* ZrO$_2$ in the polar orthorhombic Pca2_1 structure with La replacing 3.12% and Y replacing 3.12% of the cations, charge-balanced by vacancies on 1.56% of the O sites, fully relaxed, single Zr$_{30}$LaYO$_{63}$ SQS: PBEsol (remark: not checked against measurements) lattice constant a 5.272 Å, b-axis length 5.066 Å, c 5.103 Å
* wurtzite GaN with Sr on 4.17% of the cation sites and Ti on 4.17% of the cation sites, stress-free, one quasi-random Ga44Sr2Ti2N48 cell: r2SCAN+rVV10 (remark: not checked against measurements) lattice constant a 3.214 Å, c 5.210 Å
* perovskite cell of 4 SrTiO$_3$ units with 1 of its titanium atoms replaced by zirconium, (111) film biaxially strained by -2%, P1 structure, pseudo-cubic cell with a ≤ b ≤ c: PBEsol (remark: not checked against measurements; for one orientation of the dopants) a 3.895 Å, cell length b 3.908 Å, lattice constant c 3.938 Å, cell volume divided by the number of formula units 59.89 Å3, average cation–anion–cation bond angle between linked octahedra 165.2 degrees, max. cell-angle deviation from 90° 1.6 degrees
* cerium-doped ZrO$_2$ in the polar Pca2_1 phase, Ce on 6.25% of cation sites, (001) film, -3% epitaxial strain, one Zr$_{30}$Ce$_2$O$_{64}$ SQS supercell: r2SCAN+rVV10 (remark: not checked against measurements) lattice constant a 5.130 Å, b-axis length 4.935 Å, c 5.221 Å
* titanium-doped HfO$_2$ in the polar Pca2_1 phase, Ti on 25% of cation sites, fully relaxed, single Hf$_{24}$Ti$_8$O$_{64}$ SQS: r2SCAN+rVV10 (remark: not checked against measurements) lattice constant a 5.194 Å, b-axis length 4.939 Å, c 4.986 Å
* wurtzite GaN with 16.7% Zn and 16.7% Ti on the cation sublattice, fully relaxed, single Ga$_{32}$Zn$_8$Ti$_8$N$_{48}$ SQS: HSE06 (remark: not checked against measurements) lattice constant a 3.218 Å, c 5.187 Å
* wurtzite GaN with Yb on 25% of the cation sites, stress-free, one quasi-random Ga36Yb12N48 cell: LDA (remark: not checked against measurements) lattice constant a 3.292 Å, c 5.203 Å
* polar orthorhombic (Pca21) ZrO2 with La on 6.25% of the cation sites and compensating vacancies on 1.56% of the O sites, (001) film at +2% biaxial strain, one quasi-random Zr30La2O63 cell: r2SCAN+rVV10 (remark: not checked against measurements) lattice constant a 5.406 Å, b-axis length 5.188 Å, c 5.070 Å